formula  symmetry  theory  remark  alloy formation enthalpy from the I4mm parent compounds BaSr₃Sb₂O and BaPb₃Sb₂O [meV/atom]
BaSr2PbSb2O  I4mm  r2SCAN  doubtful: the cell and its end members may not have kept one structure  -35.15